Computed values

Cu₂GaAlSe₄ (space group I4̄), holes; r²SCAN+SOC (remark: The undoped crystal's own electrons and holes change the coefficient by 10 μV/K or more up to 10¹⁸ per cm³ at 900 K, and the second set's often at heavier doping and lower temperature too. Those values hang on the gap, and on giving electrons and holes the same relaxation time. r2SCAN usually makes a gap too narrow. HSE06 gives these bands a gap of 1.73 eV); Seebeck coefficient at 300 K (doping 1e+18 per cm³) 496 μV/K; Seebeck coefficient at 300 K (doping 1e+19 per cm³) 308 μV/K; Seebeck coefficient at 300 K (doping 1e+20 per cm³) 164 μV/K; Seebeck coefficient at 300 K (doping 1e+21 per cm³) 76 μV/K
n = 2 Ruddlesden–Popper Sr₃Ti₂O₇, electrons; HSE06+SOC; Seebeck coefficient at 300 K (doping 1e+18 per cm³) -512 μV/K; Seebeck coefficient at 300 K (doping 1e+19 per cm³) -315 μV/K; Seebeck coefficient at 300 K (doping 1e+20 per cm³) -135 μV/K; Seebeck coefficient at 300 K (doping 1e+21 per cm³) -25 μV/K
ordered Ba₀.₅Ca₀.₅Te₂ (space group P4/nbm), electrons; HSE06+SOC; Seebeck coefficient at 300 K (doping 1e+18 per cm³) -602 μV/K; Seebeck coefficient at 300 K (doping 1e+19 per cm³) -405 μV/K; Seebeck coefficient at 300 K (doping 1e+20 per cm³) -221 μV/K; Seebeck coefficient at 300 K (doping 1e+21 per cm³) -91 μV/K
Cu2HgGeSeS3 (space group Cm), electrons; r²SCAN+SOC (remark: The undoped crystal's own electrons and holes change the coefficient by 10 μV/K or more up to 10¹⁸ per cm³ at 600 K and up to 10¹⁹ at 900 K, and the second set's often at heavier doping and lower temperature too. Those values hang on the gap, and on giving electrons and holes the same relaxation time. r2SCAN usually makes a gap too narrow. HSE06 gives these bands a gap of 0.95 eV); Seebeck coefficient at 300 K (doping 1e+18 per cm³) -179 μV/K; Seebeck coefficient at 300 K (doping 1e+19 per cm³) -66 μV/K; Seebeck coefficient at 300 K (doping 1e+20 per cm³) -40 μV/K